According to r2SCAN meta-GGA, MgNiAl4S8 (space group R3m) has a mass density of 2.92 g cm⁻³ and a cohesive energy (E<sub>coh</sub>) of 4.37 eV per atom.
At the r2SCAN meta-GGA level, tetragonal Ni2 Te2 Zr1 (space group P-4m2) (ISPIN = 1) shows a mass density of 7.14 g cm⁻³ and a cohesive energy (E<sub>coh</sub>) of 4.51 eV per atom.